Calculated properties

* Cu2O(100) with 5.6 bridging OH per nm² (a model of copper's native oxide), carrying the product of O-H* + Mo(MeCp)(CO)2(NO) → O-Mo(CO)2(NO)* + MeCpH, H2 adsorbed, 1.43 nm² cell: r2SCAN+rVV10 minimum H(molecule)–Mo(surface) distance 2.06 angstrom, adsorption-induced strain of the molecule's most stretched H–H bond 5 %, sum of the Bader net atomic charges over the adsorbed molecule -0.01 e
* bare Cu(111), bis(acetylacetonato)dicarbonylruthenium adsorbed on a full inhibitor layer of aniline (bound by aniline → C6H6N* + ½ H2; 5.4 per nm²), less one molecule per cell,, 1.48 nm² cell: transition-state theory on optB88-vdW//r2SCAN+rVV10 (remark: not checked against measurements; with estimated vibrations) log10 of the molecular desorption rate constant in s⁻¹ at 150 °C 10.8, log10 of the molecular desorption rate constant in s⁻¹ at 250 °C 12.3
* amorphous HfO2 with 6.7×10¹⁴ OH/cm², inhibitor layer of butylsilane (bound by SiH3(nBu) + H* → SiC4H11* + H2), lateral cell area: 1.19 nm²: HSE06-D3(BJ)//r2SCAN+rVV10 (remark: r2SCAN+rVV10 missed its lab check on layers' densities and losses; one patch of a glass that a learned potential made; this layer may not form) ΔE_rxn per added molecule, 0 → 0.8 nm⁻² -1.64 eV
* bare TiN(100), reaction [C6H5N]H* + AlHMe2 → [C6H5N]AlHMe* + CH4 (AlHMe2 = hydridodimethylaluminium) at a full inhibitor layer of aniline (bound by aniline → C6H6N* + ½ H2; 4.5 per nm²), 1.78 nm² cell, gas at 10 Pa: transition-state theory on optB88-vdW//r2SCAN+rVV10 (remark: not checked against measurements; from a constrained structure, not a true saddle; the top may be a constrained point on the way into the layer; with estimated vibrations) log10(k/s⁻¹) from the adsorbed state at 250 °C 0.7, log kb (base 10, backward reaction, s⁻¹) at 250 °C -3.4, base-10 logarithm of the reactive sticking coefficient, 250 °C -13.2